At the r²SCAN level, C on Si's site next to a vacancy of N in beta-Si3N4 in P63/m (on the N site with 3 Si neighbours at a mean 1.74 Å, net spin 0 μB at charge -1 and 1 μB at charge -2, in a metastable form at charge -1) (remark: such values missed their lab check) shows a full width at half maximum of the emission band at 0 K for electron capture at charge -1 of 0.62 eV and a FWHM at 0 K of the luminescence from hole capture by a centre of charge -2 of 0.61 eV.
At the r²SCAN level, the tungsten interstitial in baddeleyite-type HfO₂ (spin magnetic moments of 0 and 1 μB in charge states 0 and -1, respectively) (remark: the spin is unsure; a lower electronic state was found; the host also self-traps holes; such values missed their lab check) shows a FWHM at 0 K of the luminescence from hole capture by a centre of charge -1 of 0.38 eV.
At the r²SCAN level, Pt on Mg's site in MgO in Fm-3m (net spin 1 μB at charge +1 and 2 μB at charge 0) (remark: such values missed their lab check) shows a full width at half maximum of the emission band at 0 K for electron capture at charge +1 of 0.82 eV.
According to HSE, the vacancy-lanthanum pair (v_O–La_Zr) in HfZrO₄ in Pc (O site, CN = 1 Hf + 2 Zr, ⟨d⟩ = 2.11 Å, M = 1 μB (q = -2) and 0 μB (q = -3)) (remark: one charge is never the lowest (negative U); the host also self-traps holes; such values missed their lab check) has a FWHM at 0 K of the luminescence from hole capture by a centre of charge -3 of 0.45 eV.